First-principles data

According to r²SCAN, the point defect O_As in Al8SbAs7 [F-43m, cubic] (an ordered alloy, on the 24g site with 4 Al neighbours at a mean 2.47 Å) has a minimum O–Al interatomic distance in charge state +1 of 1.92 Å, a Δr(O) from the lattice site, q = +1 of 0.67 Å, a minimum O–Al interatomic distance in charge state -1 of 1.76 Å and a Δr(O) from the lattice site, q = -1 of 1.01 Å.